compound  symmetry  measured  theory  result
silver(I) fluoride  P6_3/mmc  -  r2SCAN  electron density-of-states effective mass 0.43 mₑ; conduction band effective density of states Nc at room temperature 7.2e+18 cm^-3; hole eff. mass 2.0 mₑ; DOS effective mass m*_DOS (holes) 9.0 mₑ; NV (300 K) 6.8e+20 cm^-3; energy separation between the two highest valence bands 0.00 eV
InZr3F15  R-3c  -  r2SCAN  electron density-of-states effective mass 14 mₑ; conduction band effective density of states Nc at room temperature 1.3e+21 cm^-3; spacing of the two lowest CBs 0.00 eV; hole eff. mass 20 mₑ; DOS effective mass m*_DOS (holes) 21 mₑ; NV (300 K) 2.4e+21 cm^-3
strontium stannate  C2/m  -  r2SCAN  electron density-of-states effective mass 0.35 mₑ; conduction band effective density of states Nc at room temperature 5.2e+18 cm^-3; spacing of the two lowest CBs 2.68 eV; hole eff. mass 2.5 mₑ; DOS effective mass m*_DOS (holes) 4.8 mₑ; NV (300 K) 2.6e+20 cm^-3
Li3AlF6  C2/c  -  r2SCAN  electron density-of-states effective mass 0.69 mₑ; conduction band effective density of states Nc at room temperature 1.4e+19 cm^-3; spacing of the two lowest CBs 1.13 eV; hole eff. mass 43 mₑ; DOS effective mass m*_DOS (holes) 24 mₑ; NV (300 K) 2.9e+21 cm^-3
(C3H5ON2)(NO3)  Cc  -  r2SCAN+rVV10  electron density-of-states effective mass 14 mₑ; conduction band effective density of states Nc at room temperature 1.3e+21 cm^-3; spacing of the two lowest CBs 0.00 eV; hole eff. mass 6.7 mₑ; DOS effective mass m*_DOS (holes) 12 mₑ; NV (300 K) 1.1e+21 cm^-3
Rb2NpPuS4  P2/m  -  r2SCAN+rVV10  electron density-of-states effective mass 6.2 mₑ; conduction band effective density of states Nc at room temperature 3.8e+20 cm^-3; gap to the next-higher conduction band in the same spin channel 0.10 eV; ΔE from CBM to opposite-spin CBM 0.80 eV; hole eff. mass 1.0 mₑ; DOS effective mass m*_DOS (holes) 1.4 mₑ
MnNpO4(OH)2  P-1  -  r2SCAN  electron density-of-states effective mass 18 mₑ; conduction band effective density of states Nc at room temperature 2e+21 cm^-3; gap to the next-higher conduction band in the same spin channel 0.28 eV; ΔE from CBM to opposite-spin CBM 0.10 eV; hole eff. mass 0.83 mₑ; DOS effective mass m*_DOS (holes) 0.88 mₑ
TlV3O6(SeO3)2  P6_3  -  r2SCAN  electron density-of-states effective mass 15 mₑ; conduction band effective density of states Nc at room temperature 1.5e+21 cm^-3; spacing of the two lowest CBs 0.00 eV; hole eff. mass 4.1 mₑ; DOS effective mass m*_DOS (holes) 13 mₑ; NV (300 K) 1.1e+21 cm^-3
Sr3CoPtO6  C2/c  -  r2SCAN+U  electron density-of-states effective mass 5.3 mₑ; conduction band effective density of states Nc at room temperature 3e+20 cm^-3; gap to the next-higher conduction band in the same spin channel 0.01 eV; ΔE from CBM to opposite-spin CBM 0.14 eV; hole eff. mass 2.2 mₑ; DOS effective mass m*_DOS (holes) 2.5 mₑ
In2Ru2O7  Fd-3m  -  r2SCAN  electron density-of-states effective mass 4.7 mₑ; conduction band effective density of states Nc at room temperature 2.5e+20 cm^-3; gap to the next-higher conduction band in the same spin channel 0.07 eV; hole eff. mass 1.5 mₑ; DOS effective mass m*_DOS (holes) 1.6 mₑ; NV (300 K) 5.1e+19 cm^-3
NaFe(SeO4)2  C2/m  -  r2SCAN+U  electron density-of-states effective mass 12 mₑ; conduction band effective density of states Nc at room temperature 1.1e+21 cm^-3; gap to the next-higher conduction band in the same spin channel 0.12 eV; hole eff. mass 3.1 mₑ; DOS effective mass m*_DOS (holes) 4.4 mₑ; NV (300 K) 2.3e+20 cm^-3
BaSrZn2O2Te2  P3m1  -  r2SCAN  electron density-of-states effective mass 0.23 mₑ; conduction band effective density of states Nc at room temperature 2.7e+18 cm^-3; spacing of the two lowest CBs 0.22 eV; hole eff. mass 0.75 mₑ; DOS effective mass m*_DOS (holes) 1.6 mₑ; NV (300 K) 5e+19 cm^-3
BaPb3S4  Cmmm  -  r2SCAN+rVV10  electron density-of-states effective mass 0.33 mₑ; conduction band effective density of states Nc at room temperature 4.7e+18 cm^-3; spacing of the two lowest CBs 0.30 eV; hole eff. mass 0.20 mₑ; DOS effective mass m*_DOS (holes) 0.28 mₑ; NV (300 K) 3.7e+18 cm^-3
Rb4FeSbCl12  P4/mmm  -  r2SCAN+U+rVV10  electron density-of-states effective mass 1.1 mₑ; conduction band effective density of states Nc at room temperature 3e+19 cm^-3; gap to the next-higher conduction band in the same spin channel 0.38 eV; hole eff. mass 2.3 mₑ; DOS effective mass m*_DOS (holes) 3.4 mₑ; NV (300 K) 1.5e+20 cm^-3
stannite copper zinc silicon sulfide  -  -  r2SCAN  electron density-of-states effective mass 0.25 mₑ; conduction band effective density of states Nc at room temperature 3.2e+18 cm^-3; spacing of the two lowest CBs 0.56 eV; hole eff. mass 0.99 mₑ; DOS effective mass m*_DOS (holes) 1.8 mₑ; NV (300 K) 6.2e+19 cm^-3
ThMnPN  P4/nmm  -  r2SCAN  electron density-of-states effective mass 4.0 mₑ; conduction band effective density of states Nc at room temperature 2e+20 cm^-3; gap to the next-higher conduction band in the same spin channel 0.00 eV; hole eff. mass 1.3 mₑ; DOS effective mass m*_DOS (holes) 2.2 mₑ; NV (300 K) 8e+19 cm^-3
Pr3SbO7  Cmcm  -  r2SCAN  electron density-of-states effective mass 0.55 mₑ; conduction band effective density of states Nc at room temperature 1e+19 cm^-3; spacing of the two lowest CBs 1.06 eV; hole eff. mass 1.9 mₑ; DOS effective mass m*_DOS (holes) 2.4 mₑ; NV (300 K) 9.5e+19 cm^-3
CaH4P2O8  P-1  -  r2SCAN  electron density-of-states effective mass 0.52 mₑ; conduction band effective density of states Nc at room temperature 9.3e+18 cm^-3; spacing of the two lowest CBs 1.60 eV; hole eff. mass 7.7 mₑ; DOS effective mass m*_DOS (holes) 11 mₑ; NV (300 K) 8.8e+20 cm^-3
CsSrUCl6  P-31c  -  r2SCAN+U  electron density-of-states effective mass 11 mₑ; conduction band effective density of states Nc at room temperature 9.3e+20 cm^-3; gap to the next-higher conduction band in the same spin channel 0.00 eV; ΔE from CBM to opposite-spin CBM 0.31 eV; DOS effective mass m*_DOS (holes) 34 mₑ; NV (300 K) 5e+21 cm^-3
Ga3O3N  P-6  -  r2SCAN  electron density-of-states effective mass 0.26 mₑ; conduction band effective density of states Nc at room temperature 3.3e+18 cm^-3; spacing of the two lowest CBs 2.53 eV; hole eff. mass 4.8 mₑ; DOS effective mass m*_DOS (holes) 7.3 mₑ; NV (300 K) 4.9e+20 cm^-3
Sr3Th3NpN8  R-3m  -  r2SCAN  electron density-of-states effective mass 1.5 mₑ; conduction band effective density of states Nc at room temperature 4.8e+19 cm^-3; gap to the next-higher conduction band in the same spin channel 0.07 eV; hole eff. mass 46 mₑ; DOS effective mass m*_DOS (holes) 11 mₑ; NV (300 K) 8.9e+20 cm^-3
CuRhO2  P6_3/mmc  -  r2SCAN  electron density-of-states effective mass 2.1 mₑ; conduction band effective density of states Nc at room temperature 7.5e+19 cm^-3; spacing of the two lowest CBs 0.83 eV; hole eff. mass 2.4 mₑ; DOS effective mass m*_DOS (holes) 6.1 mₑ; NV (300 K) 3.8e+20 cm^-3
SrCaCuO3  C2/m  -  r2SCAN  electron density-of-states effective mass 4.9 mₑ; conduction band effective density of states Nc at room temperature 2.7e+20 cm^-3; gap to the next-higher conduction band in the same spin channel 0.02 eV; hole eff. mass 0.82 mₑ; DOS effective mass m*_DOS (holes) 3.4 mₑ; NV (300 K) 1.6e+20 cm^-3
Ba2W3O10  C2/m  -  r2SCAN+U  electron density-of-states effective mass 4.0 mₑ; conduction band effective density of states Nc at room temperature 2e+20 cm^-3; gap to the next-higher conduction band in the same spin channel 0.18 eV; hole eff. mass 2.3 mₑ; DOS effective mass m*_DOS (holes) 6.1 mₑ; NV (300 K) 3.8e+20 cm^-3
LaYSb2O8  I-4  -  r2SCAN  electron density-of-states effective mass 0.46 mₑ; conduction band effective density of states Nc at room temperature 7.8e+18 cm^-3; spacing of the two lowest CBs 1.92 eV; hole eff. mass 5.5 mₑ; DOS effective mass m*_DOS (holes) 12 mₑ; NV (300 K) 1e+21 cm^-3
Na2FeH2F8  C2/m  -  r2SCAN+U  electron density-of-states effective mass 8.9 mₑ; conduction band effective density of states Nc at room temperature 6.6e+20 cm^-3; ΔE from CBM to opposite-spin CBM 1.63 eV; hole eff. mass 12 mₑ; DOS effective mass m*_DOS (holes) 5.5 mₑ; NV (300 K) 3.2e+20 cm^-3
Ra3Hf2O7  I4/mmm  -  r2SCAN  electron density-of-states effective mass 1.4 mₑ; conduction band effective density of states Nc at room temperature 4.4e+19 cm^-3; spacing of the two lowest CBs 0.00 eV; hole eff. mass 2.0 mₑ; DOS effective mass m*_DOS (holes) 4.7 mₑ; NV (300 K) 2.5e+20 cm^-3
AuGaO2  R-3m  -  r2SCAN  electron density-of-states effective mass 0.42 mₑ; conduction band effective density of states Nc at room temperature 6.7e+18 cm^-3; spacing of the two lowest CBs 4.08 eV; hole eff. mass 0.46 mₑ; DOS effective mass m*_DOS (holes) 2.1 mₑ; NV (300 K) 7.6e+19 cm^-3
BeBr2·H2O  Cmc2_1  -  r2SCAN+rVV10  electron density-of-states effective mass 0.40 mₑ; conduction band effective density of states Nc at room temperature 6.4e+18 cm^-3; spacing of the two lowest CBs 0.69 eV; hole eff. mass 1.5 mₑ; DOS effective mass m*_DOS (holes) 1.5 mₑ; NV (300 K) 4.7e+19 cm^-3
MgZnSi2P4  I-4  -  r2SCAN  electron density-of-states effective mass 0.36 mₑ; conduction band effective density of states Nc at room temperature 5.4e+18 cm^-3; spacing of the two lowest CBs 0.70 eV; hole eff. mass 0.54 mₑ; DOS effective mass m*_DOS (holes) 0.56 mₑ; NV (300 K) 1.1e+19 cm^-3
alpha-magnesium antimonide  -  hole mass = 0.57 m_e (hexagonal, density-of-states)  r2SCAN+rVV10  electron density-of-states effective mass 0.68 mₑ; conduction band effective density of states Nc at room temperature 1.4e+19 cm^-3; spacing of the two lowest CBs 0.97 eV; hole eff. mass 0.29 mₑ; DOS effective mass m*_DOS (holes) 0.50 mₑ; NV (300 K) 8.8e+18 cm^-3
Zr3SeCl7  P3m1  -  r2SCAN+rVV10  electron density-of-states effective mass 6.2 mₑ; conduction band effective density of states Nc at room temperature 3.9e+20 cm^-3; gap to the next-higher conduction band in the same spin channel 0.19 eV; hole eff. mass 8.5 mₑ; DOS effective mass m*_DOS (holes) 8.7 mₑ; NV (300 K) 6.5e+20 cm^-3